Computed values

When hexagonal WO3 (P6/mmm, no. 191) (+2% (11-20) biaxial strain, out-of-plane dimension fixed) is calculated with hybrid DFT (HSE06), the mean electron effective mass is 0.28 m_e. In experiments on unstrained WO3 (P21/c), the electron mass is 0.9 m_e (298 K, approximate value).